Simulation summary

- hexagonal Y2RuIn3 (P6_3/mmc): hybrid DFT (HSE06) calculated band gap 0.00 eV
- monoclinic Ba4Mg4Bi2SbAsH4 (Pm): hybrid DFT (HSE06) calculated band gap 1.47 eV